CdInBiTe (space group R3m) was studied in DFT-PBEsol, where its bulk modulus K equals 38 GPa.
CaMgS2 (space group P4/mmm) was studied in DFT-r2SCAN, where its electron effective mass equals 0.35 m_0.